Calculated properties

Formula, Space group, System, Method, Remark, Result
hafnium silicate, "I4₁/amd, tetragonal", "interstitial hydrogen adjacent to a fluorine substitutional on oxygen, charge +1, spin 1/2, about C1 symmetry, nucleus: Si with 3 O at 1.60 to 1.61 Å and 1 F at 1.70 Å, 1.98 Å from the atom with the most spin", DD-PBE0 on HSE06 geometries, this charge is never the stable one, Voronoi spin population of the atom 0.013 electrons
rutile tin dioxide, -, "nickel substitutional on tin, charge +1, spin 1/2, about C2v symmetry, nucleus: Sn with 6 O at 2.06 to 2.09 Å, 4.89 Å from the atom with the most spin, mean of 4 alike", PBEsol on HSE06 geometries, -, Voronoi spin population of the atom -0.001 electrons
4H-silicon carbide, -, "palladium substitutional on silicon, 4H polytype, charge +1, spin 1/2, on the hexagonal site of Si, about C3v symmetry, nucleus: Pd with 4 C at 2.02 to 2.09 Å, part of the defect, 2.09 Å from the atom with the most spin", r2SCAN on HSE06 geometries, -, Voronoi spin population of the atom 0.261 electrons
diamond cubic silicon, -, "interstitial lithium adjacent to a vacancy, charge +1, spin 1, about C3v symmetry, nucleus: Si with 4 Si at 2.36 Å, 5.82 Å from the atom with the most spin, mean of 3 alike", PBEsol on HSE06 geometries, -, Voronoi spin population of the atom 0.012 electrons
magnesium oxide, "Fm-3m, cubic", "silver substitutional on magnesium, charge +2, spin 1/2, about D4h symmetry, nucleus: Ag with 6 O at 2.02 to 2.17 Å, part of the defect and with the most spin", HSE, -, Voronoi spin population of the atom 0.312 electrons; atomic s spin population ρs (PAW sphere) -0.004 electrons; integrated p spin density inside the atomic PAW sphere -0.007 electrons; d-projected spin magnetization within the atom's PAW sphere 0.336 electrons; f-electron spin density integrated over the atomic PAW sphere -0.001 electrons
monoclinic hafnia, -, "interstitial fluorine adjacent to a titanium substitutional on hafnium, charge -2, spin 1/2, about C1 symmetry, nucleus: Hf with 7 O at 2.02 to 2.27 Å, 3.34 Å from the atom with the most spin", HSE, -, Voronoi spin population of the atom 0.001 electrons; d-projected spin magnetization within the atom's PAW sphere 0.001 electrons
beta-silicon nitride, "P6₃/m, hexagonal", "magnesium substitutional on silicon adjacent to a hafnium substitutional on silicon, charge -1, spin 1/2, about Cs symmetry, nucleus: Si with 4 N at 1.69 to 1.72 Å, 1.69 Å from the atom with the most spin", r2SCAN on HSE06 geometries, -, Voronoi spin population of the atom 0.006 electrons
cubic gallium phosphide, -, "niobium substitutional on gallium, charge +1, spin 1/2, about D2d symmetry, nucleus: P with 4 Ga at 2.35 to 2.37 Å, 5.94 Å from the atom with the most spin, mean of 4 alike", DD-PBE0 on HSE06 geometries, -, Voronoi spin population of the atom -0.002 electrons